4H-SiC [P63mc], Mg on Si's site next to Ti on Si's site, 4H polytype, charge 0, spin 1, on the quasi-cubic site of Si and the quasi-cubic site of Si, about C1 symmetry; r2SCAN on HSE06 geometries (remark: the ground state is unsure); net spin magnetization summed over all C sites: 1.82 electrons; net spin magnetization summed over all Mg sites: 0.09 electrons; net spin magnetization summed over all Si sites: 0.05 electrons; net spin magnetization summed over all Ti sites: 0.04 electrons